{"compound": "OH-terminated amorphous Al2O3 (7.2 OH nm⁻²)", "system": "reaction Mo(MeCp)(CO)2(NO) → Mo(MeCp)(CO)(NO)* + CO (Mo(MeCp)(CO)2(NO) = dicarbonyl(methylcyclopentadienyl)(nitrosyl)molybdenum), 1.11 nm² periodic slab model", "method": "HSE06-D3(BJ)//r2SCAN+rVV10", "remark": "not checked against measurements; one patch of a glass that a learned potential made; the slab has a lower form", "reaction energy to the adsorbed products, relative to the separated reactants [eV]": -0.39, "reaction energy including product desorption, relative to the separated reactants [eV]": -0.17, "ΔE_des (gaseous product) [eV]": 0.21}